compound  case  theory  remark  result
tetragonal (P42/nmc) HfO2 with Ca on 6.25% of the cation sites and Nb on 12.5% of the cation sites  stress-free, one quasi-random Hf26Nb4Ca2O64 cell  r²SCAN+rVV10  the tetragonal cell is distorted, and is tetragonal only on average  average effective coordination number of Nb 5.2; average bond length of Nb 1.963 Å; average effective coordination number of Hf 6.3; average bond length of Hf 2.120 Å; average effective coordination number of Ca 7.3; average bond length of Ca 2.334 Å
Mg,Nb co-doped antipolar orthorhombic Pbca ZrO2 with 3.12% Mg and 6.25% Nb on the cation sites  zero pressure, one Zr29Nb2MgO64 SQS  r²SCAN+rVV10  -  average effective coordination number of Nb 6.6; average bond length of Nb 2.049 Å; average effective coordination number of Zr 6.8; average bond length of Zr 2.147 Å; average effective coordination number of Mg 6.6; average bond length of Mg 2.181 Å